First-principles data

We ran r²SCAN+rVV10//rev-vdW-DF2 on the reaction CHCHCCH* → CHCCHC* + H* on Ir(100) (remark: not checked against measurements) and found that its reaction energy E_rxn, non-interacting separate adsorbates is 0.09 eV. When the reaction Si-O + HBr → Si-Br + H-O of one molecule with one Si-O bond in HfSiO4 (amorphous) (for one representative 1.62 Å Si–O bond, attacked Si coordinated by 4 O, leaving O by 2 Si, Si–O–Si angle 138°) is calculated with PBE0-D3(BJ) on r²SCAN+rVV10 geometries (remark: the same calculation in r2SCAN+rVV10 missed its lab check on reaction energies; a learned potential made the glass; other bonds change too; the search is unsure in glasses with a metal), the ΔE_rxn (vs. free molecule + empty glass, negative = favourable) is 0.78 eV. We ran r²SCAN+rVV10//rev-vdW-DF2 on the reaction CH2C(O)CHCC* → CHC(O)CHCC* + H* on Rh(100) (remark: not checked against measurements) and found that its reaction energy E_rxn, non-interacting separate adsorbates is 0.33 eV. We ran RPBE//rev-vdW-DF2 on the reaction SiF2I* → SiF2* + I* on Si-terminated ZrSi2(021) (axes c < a < b) (remark: not checked against measurements) and found that its reaction energy E_rxn, non-interacting separate adsorbates is -0.83 eV. When acetylacetonate release Zn(C2H5)(acac)* → Zn(C2H5)* + acac* on platinum (111) (acac: acetylacetonate) is calculated with r²SCAN+rVV10//rev-vdW-DF2 (remark: this method puts whole depositions too far uphill; a bond is so stretched that an adsorbate may be little more than its pieces; a pose with a barely broken bond is lower), the reaction energy E_rxn, non-interacting separate adsorbates is 0.72 eV. When the reaction SiI2N(C(CH3)(NCH3))(CH3)* → SiIN(C(CH3)(NCH3))(CH3)* + I* on Ni/Si-terminated NiSi(010) (axes b < a < c) is calculated with RPBE//rev-vdW-DF2 (remark: not checked against measurements), the reaction energy E_rxn, non-interacting separate adsorbates is -0.70 eV. We ran rev-vdW-DF2 on the decomposition of surface-bound CH3C(CH3)OH to surface-bound CH3C(CH2)OH and hydrogen adatom on W(110) (remark: not checked against measurements) and found that its reaction energy E_rxn, non-interacting separate adsorbates is -0.93 eV. When the reaction Ni(dmap)* + H* → Ni* + Hdmap* on Al-terminated Ni2Al3(10-11) (Hdmap: 1-dimethylamino-2-propanol, dmap: 1-dimethylamino-2-propoxide) is calculated with optB88-vdW//rev-vdW-DF2 (remark: this method puts whole depositions too far uphill), the reaction energy E_rxn, non-interacting separate adsorbates is 2.03 eV. When the reaction SiClCH2CHCH2* → SiCH2CHCH2* + Cl* on Co/Si-terminated CoSi2(110) is calculated with RPBE//rev-vdW-DF2 (remark: not checked against measurements; the surface itself rearranges), the reaction energy E_rxn, non-interacting separate adsorbates is 0.19 eV. When the reaction F* + H* → HF(g) (recombinative desorption) at the two atoms of one dimer (Si-F and Si-H) on clean Si(001)-(2×1) apart from the reaction site (surface supercell of 2.36 nm²) is calculated with r²SCAN+rVV10 (remark: not checked against measurements), the net reaction energy to the desorbed, separated products is 3.11 eV. We ran r²SCAN+rVV10 on the reaction Si-O + CH3OH → Si-OCH3 + H-O of one molecule with one Si-O bond in organosilicate glass (SiCOH) with CH2 as a quarter of its bridges (modelled as Si32C16O48H32) (at one 1.64 Å bond picked for a low transition state, with the attacked Si bonded to 3 O and 1 C, and the leaving O to 2 Si at an angle of 131° to the bond) (remark: this method missed its lab check on reaction energies; the glass is a bond-switching model) and found that its ΔE_rxn (vs. free molecule + empty glass, negative = favourable) is 0.25 eV. When the reaction SiI2N(CH3)2* → SiIN(CH3)2* + I* on Mo/Si-terminated tetragonal MoSi2(110) is calculated with optB88-vdW//rev-vdW-DF2 (remark: not checked against measurements; an adsorbate has partly split), the reaction energy E_rxn, non-interacting separate adsorbates is -0.16 eV. When the reaction O-H* + VCl4 → O-VCl3* + HCl (first ligand exchange) on hydroxylated m-HfO2(-111), OH_t = 2.3 nm⁻² and OH_br = 2.3 nm⁻² (t = terminal, br = bridging) (surface supercell of 1.31 nm²) is calculated with rev-vdW-DF2//r²SCAN+rVV10 (remark: not checked against measurements; other bonds change too), the energy of the separated products relative to the separated reactants is -0.51 eV, the product-complex energy relative to the separated reactants (products adsorbed, not yet desorbed) is -0.99 eV and the energy required to desorb the gaseous product is 0.48 eV. We ran RPBE//r²SCAN+rVV10 on the etch step *Al + *NH2 + HCl(g) → *Al-Cl + NH3(g) (HCl turning NH2 into NH3; once the site has reacted with 2 HCl) on bare AlN(10-10) (0.93 nm² cell) (remark: not checked against measurements) and found that its ΔE_rxn with reactants and products at infinite separation is 0.34 eV. We ran rev-vdW-DF2 on the reaction Ru(Me-amd)(CO)* → Ru(CO)* + Me-amd* on Al/Ru-terminated RuAl(110) (Me-amd: N,N'-dimethylacetamidinate) (remark: this method puts whole depositions too far uphill) and found that its reaction energy E_rxn, non-interacting separate adsorbates is 0.53 eV. When H2(ads) → 2 H(ads) on Al/Ni-terminated NiAl(110), H precoverage 14.9 nm⁻² (A = 0.94 nm²) is calculated with optB88-vdW//rev-vdW-DF2 (remark: not checked against measurements; the layer rearranges into a higher form than its reference, and a lower one may exist), the reaction energy E_rxn, non-interacting separate adsorbates is -0.07 eV.